tetragonal ZrAl (P4/mmm, No. 123) | DFT (r2SCAN) | calculated density: 5.10 g/cm^3 | formation energy ΔEcp relative to the most competing phases: 63 meV/atom | E_coh: 5.12 eV atom⁻¹ | total density of states (TDOS) at EF: 0.68 per eV per atom [lab value: ZrAl (Cmcm): density = 5.02 g/cm³ (X-ray density, Guinier X-ray diffraction)]